DFT results

HfNb2WN2 (space group P4mm), neutral W-on-Hf antisite, 24-atom cell, from the pure elements by DFT-r2SCAN → formation energy 2.12 eV
AgZn2AlSe4 (space group I-42m), Ga substituting for Al, 1 in 5 by DFT-HSE06 → computed widest gap near the Fermi level 2.080 eV, computed gap between filled and empty levels 2.080 eV
In3SbS6 (space group P21/m), (010) surface, 5.8 Å film by DFT-HSE06 → electron affinity 4.60 eV
Ag2Al (space group Cm), (010) surface, 4.4 Å film by HISS → density of states within about 0.2 eV of the Fermi level 0.335 states/eV per atom
In2Ga3PSb4 (space group No. 8), Vac(Sb)^{0} (next to 3 Ga and 1 In), 30-atom cell, chemical potentials of the pure elements by DFT (LDA) (remark: doubtful: it includes the strain energy of another functional's geometry) → formation energy 2.52 eV
W2Ag2CuAl3 (space group No. 99), Zr(W) (next to 4 Ag, 4 Al and 4 Cu), on 1 of 8 sublattice sites by DFT-r2SCAN → density of states within about 0.4 eV of the Fermi level 0.569 states/eV per atom
MgSnO2 (space group No. 25), two-dimensional crystal, 2L by rVV10 → cleavage energy 0.38 J/m2
La2CuSi (space group R3m), (11-20) surface, 8.4 Å film by DFT-r2SCAN → density of states within about 0.2 eV of the Fermi level 0.727 states/eV per atom
Ca2Ag3AlSn4 (space group No. 115), Vac(Ca)^{0}, 30-atom cell, chemical potentials of the pure elements by optB88-vdW (remark: doubtful: it includes the strain energy of another functional's geometry) → formation energy 2.37 eV
Pd4Ge (space group Cmmm) by PET-MAD-S 1.6 (machine-learned potential) → lowest optical phonon at the zone centre (negative if imaginary) 94.24 cm⁻¹
Zr4Sb2AsP (space group No. 164), (11-20)-oriented surface, t_film = 9.6 Å by vdW-DF-C09 → density of states within about 0.2 eV of the Fermi level 0.490 states/eV per atom
InAl3PAs3 (space group No. 6), Vac(As)^{0} (site 1 of 6), 32-atom cell, chemical potentials of the pure elements by rMS-RPBEl (remark: doubtful: it includes the strain energy of another functional's geometry) → formation energy 2.97 eV